When an extra In atom in amorphous Hf41Si11N48 (relaxed from the largest voids, mean over sites) is calculated with PBEsol on r2SCAN geometries (remark: the same calculation in r2SCAN missed its lab check; a learned potential made the glass; single hops understate the barrier to diffusion), the E_m of the easiest single hop is 1.73 eV and the insertion energy at the transition state of the easiest hop, with respect to bulk In is 2.94 eV.
When silver interstitial in amorphous Ta39Al14N47 (optimized from starting points in the largest free-volume pockets, avg. over sites) is calculated with PBEsol on r2SCAN geometries (remark: the same calculation in r2SCAN missed its lab check; a learned potential made the glass; other atoms move most in some hops; single hops understate the barrier to diffusion), the E_m of the easiest single hop is 1.28 eV and the insertion energy at the transition state of the easiest hop, with respect to bulk Ag is 3.42 eV.
When an extra Sn atom in amorphous Ta2N (relaxed from the largest voids, mean over sites) is calculated with r²SCAN (remark: this method missed its lab check; a learned potential made the glass; single hops understate the barrier to diffusion), the E_m of the easiest single hop is 2.13 eV.
When indium interstitial in amorphous Ti38B25N37 (optimized from starting points in the largest free-volume pockets, avg. over sites) is calculated with r²SCAN (remark: this method missed its lab check; a learned potential made the glass; single hops understate the barrier to diffusion), the E_m of the easiest single hop is 1.94 eV and the insertion energy at the transition state of the easiest hop, with respect to bulk In is 4.01 eV.
We ran r²SCAN on an extra Au atom in amorphous W64B20N16 (relaxed from the largest voids, mean over sites) (remark: this method missed its lab check; a learned potential made the glass; other atoms move most in some hops; the glass settled further at some sites; single hops understate the barrier to diffusion) and found that its E_m of the easiest single hop is 2.13 eV and its insertion energy at the transition state of the easiest hop, with respect to bulk Au is 3.51 eV.
We ran r²SCAN on germanium interstitial in amorphous Ru80P20 (optimized from starting points in the largest free-volume pockets, avg. over sites) (remark: this method missed its lab check; a learned potential made the glass; other atoms move most in some hops; single hops understate the barrier to diffusion) and found that its E_m of the easiest single hop is 1.10 eV.
We ran RPBE on r2SCAN geometries on platinum interstitial in amorphous W64B20N16 (optimized from starting points in the largest free-volume pockets, avg. over sites) (remark: the same calculation in r2SCAN missed its lab check; a learned potential made the glass; other atoms move most in some hops; some hops end in hardly any well; single hops understate the barrier to diffusion) and found that its E_m of the easiest single hop is 2.05 eV and its insertion energy at the transition state of the easiest hop, with respect to bulk Pt is 2.37 eV.
When an extra Mg atom in amorphous NbN (relaxed from the largest voids, mean over sites) is calculated with r²SCAN (remark: this method missed its lab check; a learned potential made the glass; the glass settled further at some sites; single hops understate the barrier to diffusion), the E_m of the easiest single hop is 1.51 eV.
We ran RPBE on r2SCAN geometries on an extra Li atom in amorphous Ir45Ta55 (relaxed from the largest voids, mean over sites) (remark: the same calculation in r2SCAN missed its lab check; a learned potential made the glass; some hops end in hardly any well; single hops understate the barrier to diffusion) and found that its E_m of the easiest single hop is 1.28 eV.
When sodium interstitial in amorphous W36Si14N50 (optimized from starting points in the largest free-volume pockets, avg. over sites) is calculated with RPBE on r2SCAN geometries (remark: the same calculation in r2SCAN missed its lab check; a learned potential made the glass; the glass settled further at some sites; single hops understate the barrier to diffusion), the E_m of the easiest single hop is 2.08 eV and the insertion energy at the transition state of the easiest hop, with respect to bulk Na is 1.41 eV.
We ran RPBE on r2SCAN geometries on antimony interstitial in amorphous Cu50Zr50 (optimized from starting points in the largest free-volume pockets, avg. over sites) (remark: the same calculation in r2SCAN missed its lab check; a learned potential made the glass; other atoms move most in some hops; single hops understate the barrier to diffusion) and found that its E_m of the easiest single hop is 0.92 eV.
When an extra B atom in amorphous W4N (relaxed from the largest voids, mean over sites) is calculated with PBEsol on r2SCAN geometries (remark: the same calculation in r2SCAN missed its lab check; a learned potential made the glass; single hops understate the barrier to diffusion), the E_m of the easiest single hop is 0.95 eV and the insertion energy at the transition state of the easiest hop, with respect to bulk B is 0.84 eV.
When phosphorus interstitial in amorphous Ru50Zr50 (optimized from starting points in the largest free-volume pockets, avg. over sites) is calculated with r²SCAN (remark: this method missed its lab check; a learned potential made the glass; single hops understate the barrier to diffusion), the E_m of the easiest single hop is 0.75 eV.
We ran RPBE on r2SCAN geometries on an extra La atom in amorphous Ru70Ta30 (relaxed from the largest voids, mean over sites) (remark: the same calculation in r2SCAN missed its lab check; a learned potential made the glass; single hops understate the barrier to diffusion) and found that its E_m of the easiest single hop is 2.25 eV.
When palladium interstitial in amorphous Ti42Si8N50 (optimized from starting points in the largest free-volume pockets, avg. over sites) is calculated with r²SCAN (remark: this method missed its lab check; a learned potential made the glass; the glass settled further at some sites; single hops understate the barrier to diffusion), the E_m of the easiest single hop is 1.59 eV.
When an extra Nb atom in amorphous Ni55W45 (relaxed from the largest voids, mean over sites) is calculated with r²SCAN (remark: this method missed its lab check; a learned potential made the glass; other atoms move most in some hops; single hops understate the barrier to diffusion), the E_m of the easiest single hop is 2.73 eV.
When sodium interstitial in amorphous ZrB2 (optimized from starting points in the largest free-volume pockets, avg. over sites) is calculated with RPBE on r2SCAN geometries (remark: the same calculation in r2SCAN missed its lab check; a learned potential made the glass; single hops understate the barrier to diffusion), the E_m of the easiest single hop is 2.62 eV and the insertion energy at the transition state of the easiest hop, with respect to bulk Na is 4.89 eV.
When platinum interstitial in amorphous Ni50Zr50 (optimized from starting points in the largest free-volume pockets, avg. over sites) is calculated with RPBE on r2SCAN geometries (remark: the same calculation in r2SCAN missed its lab check; a learned potential made the glass; single hops understate the barrier to diffusion), the E_m of the easiest single hop is 1.01 eV.
We ran RPBE on r2SCAN geometries on indium interstitial in amorphous W50Si20N30 (optimized from starting points in the largest free-volume pockets, avg. over sites) (remark: the same calculation in r2SCAN missed its lab check; a learned potential made the glass; the glass settled further at some sites; other atoms move most in some hops; single hops understate the barrier to diffusion) and found that its E_m of the easiest single hop is 1.77 eV.
When tungsten interstitial in amorphous TiB2 (optimized from starting points in the largest free-volume pockets, avg. over sites) is calculated with RPBE on r2SCAN geometries (remark: the same calculation in r2SCAN missed its lab check; a learned potential made the glass; the glass settled further at some sites; single hops understate the barrier to diffusion), the E_m of the easiest single hop is 2.39 eV.
We ran r²SCAN on an extra Re atom in amorphous Ta50C25N25 (relaxed from the largest voids, mean over sites) (remark: this method missed its lab check; a learned potential made the glass; a lower path may be missing; the glass settled further at some sites; single hops understate the barrier to diffusion) and found that its E_m of the easiest single hop is 2.19 eV and its insertion energy at the transition state of the easiest hop, with respect to bulk Re is 2.94 eV.
We ran r²SCAN on lithium interstitial in amorphous W64B20N16 (optimized from starting points in the largest free-volume pockets, avg. over sites) (remark: this method missed its lab check; a learned potential made the glass; the glass settled further at some sites; single hops understate the barrier to diffusion) and found that its E_m of the easiest single hop is 2.18 eV and its insertion energy at the transition state of the easiest hop, with respect to bulk Li is 1.82 eV.
When lithium interstitial in amorphous Ta50C25N25 (optimized from starting points in the largest free-volume pockets, avg. over sites) is calculated with PBEsol on r2SCAN geometries (remark: the same calculation in r2SCAN missed its lab check; a learned potential made the glass; other atoms move most in some hops; the glass settled further at some sites; single hops understate the barrier to diffusion), the E_m of the easiest single hop is 1.72 eV and the insertion energy at the transition state of the easiest hop, with respect to bulk Li is 1.03 eV.
When rhenium interstitial in amorphous W2C (optimized from starting points in the largest free-volume pockets, avg. over sites) is calculated with r²SCAN (remark: this method missed its lab check; a learned potential made the glass; the glass settled further at some sites; other atoms move most in some hops; single hops understate the barrier to diffusion), the E_m of the easiest single hop is 2.19 eV.